DFT results

| Formula | Symmetry | Case | Method | Volume [Å³ per atom] |
|---|---|---|---|---|
| NiGaO3 | P63/mmc | -1% biaxial strain in the (11-20) plane | HSEsol | 9.7 |
| CdAgLiSiSe3Te | P1 | - | SevenNet-l3i5 (machine-learned potential) | 27.1 |
| intermetallic Ni3InSn2 | P6/mmm | -1.5% biaxial strain in the (0001) plane | r²SCAN | 16.6 |
| Sc3Co6In2Ga | C2/m | - | HISS+SOC | 13.8 |